Computed values

PtAl2 [Fm-3m, cubic], fluorite-type structure, in biaxial tension in (110), equal strains in the plane, free along its normal by r²SCAN (remark: not checked against measurements; in r2SCAN an instability sets in before the peak) → ideal biaxial strength (first peak of the true stress) 5.46 GPa, engineering biaxial strain at the peak stress 5 %, ratio of the ideal strength to the biaxial modulus 0.028
LiTaO3 [R3c, rhombohedral], LiNbO3-type structure, in biaxial tension in (11-20), equal strains in the plane, free along its normal by RPBE (remark: not checked against measurements; the structure may change to another form before the highest stress; in r2SCAN an instability sets in before the peak) → ideal biaxial strength (first peak of the true stress) 11.3 GPa, engineering biaxial strain at the peak stress 12.9 %